{"compound": "tetragonal MnSiSm", "space_group": "P4/nmm", "method": "DFT (r2SCAN)", "mass density [g/cm3]": 6.38, "formation energy ΔEcp relative to the most competing phases [meV/atom]": -56, "DOS at the Fermi level [per eV per atom]": 0.27}
{"compound": "orthorhombic O₇Sn₂Sr₃", "space_group": "Cmcm", "method": "hybrid DFT (HSE06)", "calculated minimum vertical gap between the valence and conduction bands [eV]": 4.26, "calculated Eg^SOC [eV]": 4.15, "mass density [g/cm3]": 6.00, "formation energy ΔEcp relative to the most competing phases [meV/atom]": 2}
{"compound": "monoclinic MgO₄Te", "space_group": "P2₁/c", "method": "hybrid DFT (HSE06)", "calculated minimum vertical gap between the valence and conduction bands [eV]": 3.30}
{"compound": "tetragonal GeNpPt₂Si", "space_group": "P4/nmm", "method": "DFT (r2SCAN)", "atomic volume [Å³ per atom]": 18.2}
{"compound": "tetragonal AsMnV", "space_group": "P4/nmm", "method": "DFT (r2SCAN)", "maximum on-site magnetic moment [Bohr magnetons]": 3.77, "magnetisation μ0M [T]": 0.00, "modulus of the electron spin polarization P(EF) [%]": 0.0, "magnetic energy difference ΔE = E_other − EFM (lowest-energy other order) [meV per magnetic atom]": -203}
{"compound": "orthorhombic Br₃MgTl", "space_group": "Pnma", "method": "HSEsol", "calculated minimum vertical gap between the valence and conduction bands [eV]": 4.23, "calculated Eg^SOC [eV]": 3.94, "mass density [g/cm3]": 5.52, "formation energy ΔEcp relative to the most competing phases [meV/atom]": 36}
{"compound": "orthorhombic PbPtS₃", "space_group": "Pnma", "method": "r2SCAN+rVV10", "calculated energy band gap [eV]": 0.38}
{"compound": "orthorhombic OsReU₂", "space_group": "Pmm2", "method": "DFT (r2SCAN)", "remark": "the magnetic order is undecided", "magnetization M [μB/atom]": 0.27}
{"compound": "monoclinic CeF₂O", "space_group": "P2₁/c", "method": "DFT (r2SCAN)", "magnetization M [μB/atom]": 0.00}
{"compound": "hexagonal CsIrS₂", "space_group": "P6₃/mmc", "method": "DFT (r2SCAN)", "mass density [g/cm3]": 7.19, "formation energy ΔEcp relative to the most competing phases [meV/atom]": 2}
{"compound": "HfRhSn", "space_group": "P-62c", "method": "DFT-PBE", "atomic volume [Å³ per atom]": 19.0}
{"compound": "Cu2PtCl6", "space_group": "C2/m", "method": "r2SCAN+rVV10", "shear modulus of elasticity [GPa]": 10, "Young's modulus [GPa]": 25}